Calculated properties

| Formula | Case | Theory | Remark | log10 θ_mol,eq (fractional, non-reactive) at 250 °C |
|---|---|---|---|---|
| TiN(100) (clean surface) | RuO4 adsorbed on a full inhibitor layer of butanoic acid (bound by nPrCOOH → C4H7O2* + ½ H2; 5.6 per nm²), 10 Pa gas pressure, 1.78 nm² cell | transition-state theory on r2SCAN+rVV10 | not checked against measurements; each molecule is taken to wait as the bound ion; the adsorbed precursor is ionized, so this holds only at about one per cell; with estimated vibrations | -0.3 |